DFT results

We ran PBEsol on Li2IrBr6 in P-31m and found that its total magnetic moment per atom is 0.07 μB/atom.

When zinc blende MnTe is calculated with PBEsol, the total magnetic moment per atom is 2.42 μB/atom.